OH-terminated m-ZrO₂(1̄11) (4.5 bridging OH nm⁻²), O atom (in C6H18N3O3Zr; bonded to H and O; accepting an H bond from O, donating an H bond to O) of the adsorbed product of the step O-Zr(NMe2)3* + O3 → O-Zr(NMe2)2(NMeCH2-OOOH)* (earlier: Zr(NMe2)4 binds at O-H and loses NMe2 as HNMe2), adsorption density 0.75 nm⁻²
functional: r2SCAN on r2SCAN+rVV10 geometries
remark: the product may have lower forms; less sure, as electrons probably drifted into a level that the hole pulls down
Bader charge of O (with the core hole, counting its charge): -0.48 e
adsorbate's gain of Bader electrons with the core hole (which overstates the charge transfer): 0.20

clean Ru(0001) surface, reaction HfCp(NMe2)3 → C11H22HfN3* + H* (by C-H scission; HfCp(NMe2)3 = (cyclopentadienyl)tris(dimethylamido)hafnium), A = 1.01 nm², P = 10 Pa
functional: transition-state theory on rev-vdW-DF2//r2SCAN+rVV10
remark: this method missed its lab check on sticking probabilities; crowded by its periodic images
log10 of the net rate per site in s⁻¹, ignoring competing reactions (150 °C): 4.1
log10 of the net rate per site in s⁻¹, ignoring competing reactions (250 °C): 4.1
log10 of the net rate per site in s⁻¹, ignoring competing reactions (350 °C): 4.0
log10 of the net rate per site in s⁻¹, ignoring competing reactions (450 °C): 4.0

Pca2₁ Hf₀.₅Zr₀.₅O₂ with 6.25% Al on cation sites, compensated by vacancies on 1.56% of O sites, (001) film, in-plane biaxial strain -2%, a single quasi-random Hf₁₅Zr₁₅Al₂O₆₃ configuration
functional: r2SCAN+rVV10
remark: not checked against measurements
mean static permittivity (at fixed strain): 23.3
static permittivity normal to the film (at fixed strain): 27.7
mean optical permittivity: 4.81
static permittivity along the long axis a (at fixed strain): 19.4
static permittivity along b (at fixed strain): 22.7
static permittivity along the polar axis c (at fixed strain): 27.7

Si(100)-(2×1):H (one H on each dimer atom) with 5.1 H per nm² replaced by F, simulation cell with a 1.18 nm² cross-section parallel to the surface
functional: r2SCAN+rVV10
mean Bader charge (added F bonded to 1 Si): -0.87 e
mean F-Si bond length (added F bonded to 1 Si): 1.605 Å

atomic Al adlayer on Ir(211), 1.09 nm² of surface per periodic cell
functional: RPBE//rev-vdW-DF2
remark: not checked against measurements; lies above a mixture of thinner and denser layers in rev-vdW-DF2
mean formation energy per adsorbate (9.1 per nm², against Al(s)): -1.55 eV
mean formation energy per adsorbate (11.9 per nm², against Al(s)): -1.35 eV
mean formation energy per adsorbate (12.8 per nm², against Al(s)): -1.24 eV

TiSi₂(001) (Strukturbericht C54, clean surface), C atom (bonded to H and 2 C; one of 4 alike) of intact adsorbed RuCp2, adsorption density 0.64 nm⁻²
functional: r2SCAN ΔSCF on r2SCAN+rVV10 geometries
remark: not checked against measurements; the thin slab distorts; the surface is metastable, as it has a lower form; partly dissociated, with a bond stretched by over 18%
initial-state part of the C 1s shift (relative to C bonded to H, 2 C and Ru in gaseous RuCp2, after adding the adsorbate-free surface's work function): -0.31 eV

a-InGaZnO (In:Ga:Zn = 5:1:3), Zn atom (bonded to 4 O at 1.90 to 2.06 Å), quenched sample no. 3, free of defects
functional: r2SCAN
remark: such values missed their lab check; a learned potential made the glass
quadrupole coupling C_Q of ⁶⁷Zn: 27.4 MHz
field-gradient asymmetry η: 0.87

AuAl in P2₁/m, gold on the aluminum site, site symmetry m, multiplicity 2, lowest of such forms found, monoclinic angle β = 92°
functional: RPBE + dilute-defect thermodynamics with r2SCAN vibrations
remark: not checked against measurements
log10 of the equilibrium concentration per lattice site at 400 °C (stoichiometric crystal): -7.3
log10 of the equilibrium concentration per lattice site at 400 °C (0.2 at.% excess Al): -9.8
log10 of the equilibrium concentration per lattice site at 400 °C (0.2 at.% excess Au): -3.2